Within DFT-PBEsol, Ta4Nb3C7 in R3m (-2% equibiaxial strain in (0001)) is found to have a density of states within about 0.4 eV of the Fermi level of 0.321 states/eV per atom, an energy relative to the unstrained cell of 18.50 meV/atom and a mean in-plane stress, positive in tension of -13.73 GPa.
CdCuCoF6 in P-31c was studied in PBE+U, where its lattice constant a equals 5.346 Å and its lattice constant c equals 9.652 Å.